crystal & system & theory & Al–P(leaving group) distance [Å] & imaginary frequency (absolute value) [cm⁻¹] \\
\hline
aqueous first transition state for cleaving the Al-P bond of AlCl₂(H₂O)-PH₂ (an AlP cluster) by acid hydrolysis involving H₃O⁺ & 3 further explicit waters, etchant at 1 mol/L, hydrolysis; at this point: H transfer & B3LYP-D4/C-PCM & 2.370 & 1107 \\